Formula, Symmetry, Method, Partial DOS of Zr 4d states at E_F per eV and Zr atom, Partial DOS of Ti 3d states at E_F per eV and Ti atom, Partial DOS of Co 3d states at E_F per eV and Co atom
ZrTiCo11, Imm2, r2SCAN, 0.76, 0.82, 0.64